Task: estimate the r²SCAN result for Ga(B) (site 1 of 3) in Nb2B3 [C2/c] (substitution level 1/30).
Answer: substitution energy 3.31 eV

Q: What does r²SCAN give for Hf(Zr) (next to 3 C and 3 N) in Zr2TiCN2 [P3m1] (substitution level 1/8)?
A: The substitution energy is -0.16 eV.